1. α-cristobalite SiO2(101) (Si-H density 4.9 nm⁻²), O atom (in HO2; bonded to H and O) of reacted O2 (turned into HO2 (with H from the slab, on Si)), adsorbate coverage of 0.61 per nm²: HSE06 ΔSCF on r2SCAN+rVV10 geometries (remark: its lab check passed, but had no case like this; other products may be lower; less sure, as electrons probably drifted into a level that the hole pulls down) O 1s BE (vs. E_vac of the adsorbate-free surface, one-point calibration to experiment) 539.81 eV, XPS chemical shift of O 1s from the substrate component 2.18 eV
2. Al2O3 (amorphous, bare surface), O atom (bonded to H and C, and to Al of the surface) of intact adsorbed acetylacetone (enol), adsorbate coverage of 0.90 per nm²: r2SCAN ΔSCF on r2SCAN+rVV10 geometries (remark: one small patch, and a learned potential made the glass; at best metastable, as a reacted form is lower) O 1s BE (vs. E_vac of the adsorbate-free surface, one-point calibration to experiment) 539.27 eV, XPS chemical shift of O 1s from the substrate component 2.40 eV, initial-state contribution to the O 1s core-level shift relative to the substrate peak 1.98 eV, final-state term of ΔEB(O 1s) relative to the substrate peak 0.42 eV